* V₂MoCr in Fm3̄m, #225, +0.75% uniaxial strain along [110]: HSE06 min. optical phonon freq. at Γ (imag. as negative) 245.0 cm⁻¹